First-principles data

r²SCAN predicts that C3 Mo2 Zr2 (C2/m, No. 12) has a bulk modulus B of 217 GPa.
r²SCAN predicts that B2 Fe1 O4 (Pbcn, No. 60) has a calculated density of 3.32 g/cm^3, an energy above the lowest-energy combination of other phases of 87 meV per atom and a cohesive energy per atom of 6.18 eV/atom.
r²SCAN predicts that Ca1 Rh3 Sc2 (P4/mmm, No. 123) has a calculated density of 6.92 g/cm^3, an energy above the lowest-energy combination of other phases of 3 meV per atom, a cohesive energy per atom of 5.26 eV/atom and a DOS(E$_F$) of 0.32 per eV per atom.
r²SCAN gives the (310) surface of Sc4ZrN5 (I4/m) an E$_{vac}$ − E$_F$ of 2.4 eV.
r²SCAN predicts that CaLa2Sb2 (I4/mmm) has a shear modulus G of 28 GPa and an elastic modulus of 70 GPa.
r2SCAN's bands with HSE06's correction to the gap (with spin-orbit coupling) gives RbInTe2 (I4/mcm) (temperature: 300, doping: 20) a calculated signed energy gap E$_g$ including SOC (negative for overlapping bands) of 1.66 eV.
GGA-PBEsol predicts that a (211)-oriented surface of Ge1 Pt7 (Fm$\bar{3}$m, No. 225) has a specific surface energy of 1.9 J/m2.
r²SCAN predicts that In23 Sc8 Zn1 (P4/mmm, No. 123) has a bulk modulus B of 66 GPa.
r²SCAN predicts that a neutral Ir vacancy defect in Ir3 Zn5 (Cmmm, No. 65) (Ir-rich) has an E$_f$ of 0.4 eV.
r2SCAN (on a learned potential's structures, which DFT didn't relax again where its forces were small, with any size correction from that potential's own relaxations) predicts that TiGeO4 (Cmmm) has an oxygen vacancy migration energy for three-dimensional diffusion of 1.44 eV.
optB86b-vdW gives Nd$_2$O$_2$Se (neodymium oxyselenide) (P$\bar{3}$m1, No. 164) a ΔH$_f$ of -3.1 eV/atom.
HSE06, as a correction to r2SCAN+rVV10 gives a (100)-oriented surface of beta-silver metavanadate (Cm, No. 8) an IP (HSE06) of 7.32 eV and an EA (HSE06) of 4.59 eV.
r²SCAN gives the (110) surface of Zr4Co2N (Fd-3m) a specific surface energy of 2.1 J/m2.
r²SCAN gives the (001) surface of MgZr3N (Cmcm) a specific surface energy of 1.6 J/m2.
r2SCAN+rVV10 predicts that Co4 Sm1 Sn6 (I$\bar{4}$2m, No. 121) has a shear modulus G of 55 GPa and an elastic modulus of 143 GPa.
r²SCAN predicts that B2 Fe5 (C2/c, No. 15) has a bulk modulus B of 199 GPa.